TmMn4Ge2 in P42/mnm by DFT-r2SCAN → ΔE_f -0.44 eV/atom
RuLaSr2O6 in P2_1, monoclinic by DFT-r2SCAN → ΔE_f -2.64 eV/atom